DFT results

According to r2SCAN+rVV10, a single W adatom on Zr-substituted Ta(110) (Zr in 1/4 of the top layer) (remark: the slab's magnetism may be an artefact; the added element's arrangement is assumed) has a shortest distance to an Ta atom at the transition state of the lowest-barrier hop of 2.38 Å, a perpendicular height at the transition state for the most favourable hop, referenced to the clean surface's highest atom of 1.60 Å, a Bader charge at the saddle point of the lowest-barrier hop of -0.67 e and an adatom spin moment magnitude (Hirshfeld) at the lowest-barrier hopping saddle point of 1.27 μ_B.